Within PBEsol ΔSCF on HSE06 geometries, a Zr atom (bonded to 7 O at 2.06 to 2.28 Å; 3.3 Å from the defect's centre; 4.9 Å into the amorphous ZrO2 from the other interface) at interstitial H (charge +1; 5.1 Å into the amorphous ZrO2 from the interface) in a stack of bilayer of a-ZrO$_2$ on top of a-Al$_2$O$_3$ (remark: atoms' shifts narrowly missed their lab check; one small model of the interface; includes a wider rearrangement of the stack) is found to have an E$_B$(Zr 3d, with defect) − E$_B$(Zr 3d, same atom without defect) of 0.06 eV, a Zr 3d initial-state shift referenced to the same atom without the defect of 0.07 eV and a core-hole screening contribution to the Zr 3d shift with respect to the same atom in the absence of the defect of -0.01 eV. La on Hf's site next to a vacancy of O in HfZrO4 (space group Pc) (polar orthorhombic phase, Hf and Zr in alternate (001) planes, charge -1, on the O site with 2 Hf at 2.04 to 2.13 Å and 1 Zr at 2.17 Å, atom: Zr with 6 O at 2.06 to 2.30 Å, 2.2 Å from the defect) was studied in r²SCAN ΔSCF (remark: such values missed their lab check, which had only other elements), where its change in zirconium 3d binding energy from its perfect-crystal value equals -1.49 eV, its Zr 3d initial-state CLS vs. defect-free bulk equals -0.74 eV and its ΔE$_B$(Zr 3d) due to final-state effects (vs. the pristine host) equals -0.75 eV. Nb on Hf's site next to Zr on Hf's site in monoclinic HfO2 (space group P21/c) (charge +1, atom: Zr with 7 O at 2.04 to 2.25 Å, part of the defect) was studied in r²SCAN ΔSCF (remark: such values missed their lab check, which had only other elements), where its Zr 3d XPS chemical shift vs. Zr on the Hf site (q = 0) equals 0.26 eV, its Zr 3d initial-state CLS vs. Zr_Hf (q = 0) equals 0.27 eV and its final-state component of the Zr 3d CLS (vs. Zr_Hf with q = 0) equals -0.01 eV. A pair made of Zr on the Y site and Al on the Y site (Zr$_{Y}$–Al$_{Y}$) in bixbyite Y$_2$O$_3$ (charge +1, on the Y site with 6 O at 2.28 Å and the Y site with 6 O at 2.25 to 2.33 Å, atom: Zr with 6 O at 2.02 to 2.21 Å, part of the defect) was studied in PBEsol ΔSCF on r²SCAN geometries (remark: such values missed their lab check, which had only other elements), where its Zr 3d XPS chemical shift vs. Zr on the Y site (q = +1) equals -0.42 eV.